DFT results

- a free-standing (110) film of 6 cation layers cut from tetragonal (P42/nmc) HfO2, indexed on a 3.6 × 3.6 × 5.2 Å cell, with 1 × (O replaced by 2 F) on each face per 26 Å² cell: LDA on r²SCAN+rVV10 geometries (remark: not checked against measurements) polymorph energy of the bulk from which the slab was cut, measured from the monoclinic (P21/c) bulk 114.6 meV per cation
- Pca2_1 ZrO₂ (100) slab in vacuum (2 cation layers), bulk P ∥ c, clean slab: one-shot HSE06 on r²SCAN+rVV10 orbitals and geometries (remark: not checked against measurements) polymorph energy of the bulk from which the slab was cut, measured from the monoclinic (P21/c) bulk 62.4 meV per cation